Computed values

a free pair of neutral lithium and niobium atoms (lowest-energy state found, with respect to the isolated atoms) was studied in scalar-relativistic MP2 (remark: not checked against measurements), where its V(r = 0.1 Å) equals 8466.6 eV, its V(r = 0.125 Å) equals 5850.1 eV, its V(r = 0.15 Å) equals 4231.6 eV, its V(r = 0.2 Å) equals 2460.2 eV, its V(r = 0.25 Å) equals 1593.5 eV and its V(r = 0.3 Å) equals 1101.7 eV.
Within HSE06 on r²SCAN geometries, a Zn atom (bonded to 4 O; 2.39 Å from the defect) at interstitial H (charge -1; as a hydroxyl; nearest metals Zn at 2.4 Å, Zn at 2.6 Å, In at 2.8 Å, Zn at 3.2 Å and In at 3.3 Å) in InGaZnO$_{4}$ (amorphous, low density, 5.53 g/cm³) (remark: such values missed their lab check; a learned potential made the glass; metals trap two of the electrons, and in HSE06 such forms are almost never as stable as charge +1) is found to have a QCC C_Q for Zn-67 of 12.9 MHz.